First-principles data

According to transition-state theory on r2SCAN+rVV10, one NO molecule in non-crystalline As2Se3 (at one cell's bottleneck, centred 1.89 Å from the nearest atom of the undisturbed glass, closest contact N to As 2.17 Å) (remark: not checked against measurements; a learned potential made the glass; the search can miss sites where the gas takes an electron or reacts; what the saddle joins is unconfirmed; the gas is partly an ion, which semilocal DFT favours; uncertain by an order of magnitude or more; a real film may be far more permeable) has a base-10 logarithm of the gas permeability of that cell in mol/(m·s·Pa) at 25 °C in the dilute limit of -24.7, a base-10 logarithm of the gas permeability of that cell in mol/(m·s·Pa) at 200 °C in the dilute limit of -21.3 and a base-10 logarithm of the gas permeability of that cell in mol/(m·s·Pa) at 400 °C in the dilute limit of -19.5.
According to transition-state theory on r2SCAN+rVV10, one HF molecule in amorphous SiOₓ with x = 1.75 (modelled as Si40O70) (remark: not checked against measurements; the glass is a bond-switching model; may hold only below about 10^3 Pa; uncertain by an order of magnitude or more; a real film may be far more permeable; in some cells one of the path's saddles is unconfirmed, so the barrier may be too low) has a log₁₀[P/(mol m⁻¹ s⁻¹ Pa⁻¹)] for the dilute gas at 25 °C, 5-cell median of -17.3.
According to transition-state theory on r2SCAN+rVV10, one H2O molecule in non-crystalline Hf2Si2O5N2 (at one cell's bottleneck, in a ring of 2 Hf, 4 Si, 1 N and 5 O atoms, centred 1.72 Å from the nearest atom of the undisturbed glass, closest contact H to O 1.38 Å) (remark: not checked against measurements; a learned potential made the glass; may hold only below about 10^-5 Pa; for the intact gas, which may also react with the glass; uncertain by an order of magnitude or more; a real film may be far more permeable) has a base-10 logarithm of the gas permeability of that cell in mol/(m·s·Pa) at 25 °C in the dilute limit of -33.1.
According to transition-state theory on rev-vdW-DF2 on r2SCAN+rVV10 geometries, one H2O molecule in amorphous SnO2 (remark: not checked against measurements; a learned potential made the glass; may hold only below about 10^3 Pa; for the intact gas, which may also react with the glass; may be too low, as a cell with no path isn't counted; uncertain by an order of magnitude or more; a real film may be far more permeable; in some cells the barrier is only a lower bound for its path) has a log10 of the molar gas permeability in mol·m⁻¹·s⁻¹·Pa⁻¹ at 25 °C for dilute gas, median from one cell of -59.9.
According to transition-state theory on r2SCAN+rVV10, one NH3 molecule in amorphous Si30B8O72 (borosilicate glass, 4 B : 15 Si) (at one cell's bottleneck, in a ring of 7 Si and 7 O atoms, centred 1.27 Å from the nearest atom of the undisturbed glass, closest contact H to O 1.86 Å) (remark: not checked against measurements; the glass is a bond-switching model; a lower path may be missing; uncertain by an order of magnitude or more; a real film may be far more permeable) has a base-10 logarithm of the gas permeability of that cell in mol/(m·s·Pa) at 200 °C in the dilute limit of -23.9, a base-10 logarithm of the gas permeability of that cell in mol/(m·s·Pa) at 400 °C in the dilute limit of -21.4 and a base-10 logarithm of the gas permeability of that cell in mol/(m·s·Pa) at 900 °C in the dilute limit of -18.8.
According to transition-state theory on rev-vdW-DF2 on r2SCAN+rVV10 geometries, one Ar atom in non-crystalline ZrSiO4 (remark: not checked against measurements; a learned potential made the glass; uncertain by an order of magnitude or more; a real film may be far more permeable) has a log₁₀[P/(mol m⁻¹ s⁻¹ Pa⁻¹)] for the dilute gas at 25 °C, 5-cell median of -60.4, a log₁₀[P/(mol m⁻¹ s⁻¹ Pa⁻¹)] for the dilute gas at 200 °C, 5-cell median of -43.4, a log₁₀[P/(mol m⁻¹ s⁻¹ Pa⁻¹)] for the dilute gas at 400 °C, 5-cell median of -34.7 and a log₁₀[P/(mol m⁻¹ s⁻¹ Pa⁻¹)] for the dilute gas at 900 °C, 5-cell median of -26.0.
According to transition-state theory on r2SCAN+rVV10, one triplet O2 molecule in non-crystalline TiO2 (at one cell's bottleneck, in a ring of 6 Ti and 6 O atoms, centred 1.53 Å from the nearest atom of the undisturbed glass, closest contact O to O 2.27 Å) (remark: not checked against measurements; a learned potential made the glass; bonds of the glass change; the search can miss sites where the gas takes an electron or reacts; a lower path may be missing; uncertain by an order of magnitude or more; a real film may be far more permeable) has a base-10 logarithm of the gas permeability of that cell in mol/(m·s·Pa) at 25 °C in the dilute limit of -68.3, a base-10 logarithm of the gas permeability of that cell in mol/(m·s·Pa) at 200 °C in the dilute limit of -48.8 and a base-10 logarithm of the gas permeability of that cell in mol/(m·s·Pa) at 400 °C in the dilute limit of -38.9.
At the transition-state theory on r2SCAN+rVV10 level, one Kr atom in amorphous HfAl2O5 (at one cell's bottleneck, in a ring of 4 Al, 1 Hf and 5 O atoms, centred 1 Å from the nearest atom of the undisturbed glass, closest contact Kr to O 2.55 Å) (remark: not checked against measurements; a learned potential made the glass; bonds of the glass change; one of the path's saddles is unconfirmed, so the barrier may be too low; a lower path may be missing; uncertain by an order of magnitude or more; a real film may be far more permeable) shows a base-10 logarithm of the gas permeability of that cell in mol/(m·s·Pa) at 25 °C in the dilute limit of -126.6, a base-10 logarithm of the gas permeability of that cell in mol/(m·s·Pa) at 200 °C in the dilute limit of -85.2 and a base-10 logarithm of the gas permeability of that cell in mol/(m·s·Pa) at 400 °C in the dilute limit of -64.2.